Calculated properties

- the product complex of the gas-phase protolysis MoCp(CO)2(NO) + HI → MoI(CO)2(NO) + CpH, singlet: PBE0-D3(BJ)//ωB97X-D3(BJ) (remark: not checked against measurements) H_rel (298 K, separated reactants as zero) 10.7 kJ/mol
- product complex of the gas-phase reaction Hf(CH3)2Cp2 + SiCl(OSiH3)3 → Hf(CH3)Cp2Cl + Si(CH3)(OSiH3)3, singlet; second reactant: a molecular model of a chloride; surface modeled: silica: r2SCAN-D4//ωB97X-D3(BJ) (remark: not checked against measurements) H_rel (298 K, separated reactants as zero) -136.0 kJ/mol
- reactant complex of the gas-phase reaction HN(CH3)2 + Si(OCH3)(OSiH3)3 → CH3OH + Si(OSiH3)3(N(CH3)2), singlet; second reactant: a molecular model of a methoxy group; surface modeled: silica: ωB97M-V//ωB97X-D3(BJ) (remark: not checked against measurements) H_rel (298 K, separated reactants as zero) -29.1 kJ/mol
- the reactant complex of the gas-phase ligand exchange Ta(CH3)3Cl2 + AlH3 → TaH(CH3)2Cl2 + AlH2(CH3), singlet: PW6B95-D3(BJ)//ωB97X-D3(BJ) (remark: not checked against measurements) H_rel (298 K, separated reactants as zero) -89.7 kJ/mol
- product complex of the gas-phase protolysis CoCp(CO)2 + HI → CoI(CO)2 + CpH, singlet: PW6B95-D3(BJ)//ωB97X-D3(BJ) (remark: not checked against measurements) H_rel (298 K, separated reactants as zero) -19.9 kJ/mol
- the reactant complex of the gas-phase reaction MoH2Cp2 + cyclo[OSiH2OSiH2OSiH2OSiH2] → MoH(OSiH2OSiH2OSiH2OSiH3)Cp2, singlet; second reactant: a molecular model of a siloxane ring of four Si; surface modeled: silica: PW6B95-D3(BJ)//ωB97X-D3(BJ) (remark: not checked against measurements) H_rel (298 K, separated reactants as zero) -40.0 kJ/mol
- reactant complex of the gas-phase reaction HfCpCl3 + HOSiH2OSiH2OH → Hf(OSiH2OSiH2OH)CpCl2 + HCl, singlet; path: proton relay through the neighboring OH; second reactant: a molecular model of a pair of neighbouring silanols; surface modeled: silica: PBE0-D3(BJ)//ωB97X-D3(BJ) (remark: not checked against measurements) H_rel (298 K, separated reactants as zero) -82.3 kJ/mol
- the product complex of the gas-phase ligand exchange Pt(acac)2 + AlH3 → PtH(acac) + AlH2(acac), singlet; acac: acetylacetonate: r2SCAN-D4//ωB97X-D3(BJ) (remark: not checked against measurements) H_rel (298 K, separated reactants as zero) -203.6 kJ/mol
- product complex for the gas-phase ligand-exchange reaction WCl₅ + AlH₃ → WHCl₄ + AlH₂Cl, doublet: r2SCAN-D4//ωB97X-D3(BJ) (ωB97X-V for some structures) (remark: not checked against measurements; strong spin-orbit coupling is left out) H_rel (298 K, separated reactants as zero) -227.2 kJ/mol
- the reactant complex of the gas-phase ligand exchange Cu(dmap)2 + BH3 → CuH(dmap) + BH2OCH(CH2N(CH3)2)(CH3), doublet; dmap: 1-dimethylamino-2-propoxide: PW6B95-D3(BJ)//ωB97X-D3(BJ) (remark: not checked against measurements) H_rel (298 K, separated reactants as zero) -158.7 kJ/mol
- pre-reactive complex for the protonolysis reaction WF₆ + N₂H₄ → W(NH₂NH)F₅ + HF in the gas phase, singlet: r2SCAN-D4//ωB97X-D3(BJ) (remark: not checked against measurements) H_rel (298 K, separated reactants as zero) -68.9 kJ/mol
- precursor complex for the gas-phase Si₂H₆ + SiH₂ → Si₃H₈ insertion, singlet: ωB97M-V//ωB97X-D3(BJ) (remark: not checked against measurements) H_rel (298 K, separated reactants as zero) -51.4 kJ/mol